Calculated properties

Ga2B3N3P2 [I-4m2], under an applied pressure of 6 GPa
functional: DFT-PBEsol
V/N: 9.7 Å^3/atom

Mg3NiO4 [Cmmm]
functional: r2SCAN+rVV10
V/N: 9.1 Å^3/atom

CdGa4Sb4S [R3m]
functional: MACE-MPA-0 (machine-learned potential)
V/N: 29.2 Å^3/atom

NaLiB2C2 [P-6m2], ε_[0001] = +2%, uniaxial
functional: DFT (r2SCAN)
V/N: 8.7 Å^3/atom